DFT results

In3Bi3TeSe5 (Cm) by PBEsol => V/N 29 A^3/atom